r2SCAN+rVV10 gives the ligand transfer O* + MoF6 → O-MoF5* + F*, which hands F to a top Sn atom (originally bonded to 5 O) on clean (110) facet of rutile-structured SnO2 (1.29 nm² cell) (remark: sensitive to the slab's thickness) a new F–Sn bond length in the product of 1.92 Å and a new Mo–O bond length in the product of 1.88 Å.